{"compound": "lead indium bromide (PbInBr3)", "space_group": "P21/m, #11", "method": "r²SCAN+rVV10", "effective mass of holes in the b direction [m_0]": 0.89, "hole effective mass m_h* at 3° from [100] [m_0]": 1.1, "m_h at 3° to the (001) plane normal [m_0]": 3.1}